an O dangling bond (backed by one Hf) near the interface of amorphous HfO2 on monolayer WSe2, 1.3 Å into the amorphous HfO2 from interface 1 | HSE06+D3(BJ) (remark: one site in one model; a metastable level; this method missed its lab check; includes rebonding) | vertical level above valence band of monolayer WSe2 (charge +1 to 0): 1.43 eV | energy gained by relaxing the defect in charge state 0 from the geometry of charge state +1: 1.09 eV | mass-weighted structural difference between the equilibrium geometries in charge states +1 and 0: 31.6 amu^½ Å